First-principles data

- Ni12Pd4B [Im-3m], (110) surface: r²SCAN surface energy per unit area 2.1 J/m^2
- W2Co3Ge (11-20) [P63/mmc], NSP calculation: GGA-PBEsol surface energy per unit area 2.8 J/m^2
- h-barium titanium oxide (10-13): r²SCAN surface energy per unit area 1.2 J/m^2
- BaLaMgSbO6 [Pc], (011) surface: r²SCAN surface energy per unit area 1.4 J/m^2
- Zn2AlPN4 (1 0 2) [I-4]: r²SCAN surface energy per unit area 2.3 J/m^2
- Th2MoN3 (1 1 0) [Immm]: r²SCAN surface energy per unit area 1.6 J/m^2
- CsAcTi2O6 (3 1 0) [Pm-3m]: r²SCAN+rVV10 surface energy per unit area 1.0 J/m^2
- YZrRe2Os2 (0 2 3) [Cmc21]: r²SCAN surface energy per unit area 2.6 J/m^2
- LiGaSiTeS3 (1 0 -1) [P1]: r²SCAN (remark: may be polar) surface energy per unit area 0.5 J/m^2
- silicon ditelluride (SiTe2) [I-42d], (1 0 1) slab: r²SCAN+rVV10 (remark: may be polar) surface energy per unit area 0.6 J/m^2
- Th4Ge3 (3 2 1) [I-43d]: r²SCAN surface energy per unit area 1.3 J/m^2
- BSCl [Pnma], (110) surface: r²SCAN+rVV10 surface energy per unit area 0.2 J/m^2
- β-cesium tin triiodide (2 1 0): r²SCAN+rVV10 surface energy per unit area 0.2 J/m^2
- SnGe2 (0 1 5) [Imma]: r²SCAN surface energy per unit area 0.8 J/m^2
- ScNi4As2 (1 1 1) [P42/mnm], NSP calculation: r²SCAN surface energy per unit area 1.6 J/m^2
- NbMoN3 (0 0 1) [Cmcm]: GGA-PBEsol surface energy per unit area 1.2 J/m^2